DFT results

| Compound | Symmetry | System | Method | net magnetization [μB/atom] |
|---|---|---|---|---|
| CoO8Cl2 | R-3 | sheet, 2 layers | DFT-LDA | 0.27 |
| Mn2Ge | P63/mmc, #194 | - | HSE | 2.17 |
| CuFeSb | R3m, #160 | (11-20) facet, 4.1 Å thick | r²SCAN | 1.14 |
| MgFe4Sn6 | I-42m | (001) surface, 9.5 Å film | r²SCAN | 0.95 |